Computed values

## baddeleyite-type HfO₂, N(O)-S(O) associate, charge 0, spin 1/2, on the O site with 4 Hf at a mean 2.20 Å and the O site with 3 Hf at a mean 2.08 Å, about C1 symmetry, nucleus: Hf with 6 O at 2.04 to 2.25 Å and 1 N at 2.33 Å, 2.33 Å from the atom with the most spin
PBEsol on HSE06 geometries results
remark: this charge is never the stable one; the isotropic part lacks core polarization
isotropic ¹⁷⁷Hf hyperfine coupling a: 46.3 MHz
axial ¹⁷⁷Hf hyperfine coupling b (A∥ = a + 2b): 7.40 MHz

## cubic Y₂O₃ in Ia-3, Hf(Y) defect, charge 0, spin 1/2, on the Y site with 6 O at a mean 2.28 Å, about C1 symmetry, nucleus: Hf with 6 O at 2.06 to 2.14 Å, part of the defect, 3.5 Å from the atom with the most spin
r²SCAN on HSE06 geometries results
remark: hardly checked against measurements for such a metal; the isotropic part lacks core polarization
isotropic ¹⁷⁷Hf hyperfine coupling a: 18.5 MHz
axial ¹⁷⁷Hf hyperfine coupling b (A∥ = a + 2b): 0.22 MHz

## HfZrO₄ in Pc, Al(Hf)-Ta(Hf) associate, polar orthorhombic phase, Hf and Zr in alternate (001) planes, charge -1, spin 1/2, about C1 symmetry, nucleus: Hf with 7 O at 2.04 to 2.26 Å, 3.78 Å from the atom with the most spin
PBEsol on HSE06 geometries results
remark: hardly checked against measurements for such a metal; the isotropic part lacks core polarization
isotropic ¹⁷⁷Hf hyperfine coupling a: 2.53 MHz
axial ¹⁷⁷Hf hyperfine coupling b (A∥ = a + 2b): 0.54 MHz

## α-quartz SiO₂, As(Si)-Hf(Si) associate, charge 0, spin 1/2, about C1 symmetry, nucleus: Hf with 5 O at 1.91 to 2.84 Å, part of the defect, 3.24 Å from the atom with the most spin
DD-PBE0 on HSE06 geometries results
remark: this charge is never the stable one; the isotropic part lacks core polarization
isotropic ¹⁷⁷Hf hyperfine coupling a: 0.23 MHz
axial ¹⁷⁷Hf hyperfine coupling b (A∥ = a + 2b): 0.18 MHz

## HfSiO₄ in I4₁/amd, P(Si)-Ti(Hf) associate, charge -1, spin 1, about Cs symmetry, nucleus: Hf with 8 O at 2.12 to 2.31 Å, 3.6 Å from the atom with the most spin
r²SCAN on HSE06 geometries results
remark: hardly checked against measurements for such a metal; the isotropic part lacks core polarization
isotropic ¹⁷⁷Hf hyperfine coupling a: 1.48 MHz
axial ¹⁷⁷Hf hyperfine coupling b (A∥ = a + 2b): 0.11 MHz

## alpha-Al₂O₃ in R-3c, Ge(Al)-Hf(Al) associate, charge -1, spin 1/2, about C3 symmetry, nucleus: Hf with 6 O at 2.00 to 2.17 Å, part of the defect, 2.7 Å from the atom with the most spin
PBEsol on HSE06 geometries results
remark: the isotropic part lacks core polarization
isotropic ¹⁷⁷Hf hyperfine coupling a: 69.7 MHz
axial ¹⁷⁷Hf hyperfine coupling b (A∥ = a + 2b): 6.18 MHz

## zinc-blende GaP in F-43m, Hf(Ga) defect, charge 0, spin 1/2, about D2 symmetry, nucleus: Hf with 4 P at 2.49 Å, part of the defect and with the most spin
r²SCAN on HSE06 geometries results
remark: hardly checked against measurements for such a metal; the orbital term is left out, and may be large; the isotropic part lacks core polarization
isotropic ¹⁷⁷Hf hyperfine coupling a: 15.2 MHz
axial ¹⁷⁷Hf hyperfine coupling b (A∥ = a + 2b): 6.48 MHz

## wurtzite AlN in P6₃mc, Ge(Al)-Hf(Al) associate, charge +1, spin 1/2, about C1 symmetry, nucleus: Hf with 4 N at 2.02 to 2.08 Å, part of the defect, 2.89 Å from the atom with the most spin
PBEsol on HSE06 geometries results
remark: this charge is never the stable one; the isotropic part lacks core polarization
isotropic ¹⁷⁷Hf hyperfine coupling a: 53.9 MHz
axial ¹⁷⁷Hf hyperfine coupling b (A∥ = a + 2b): 16.7 MHz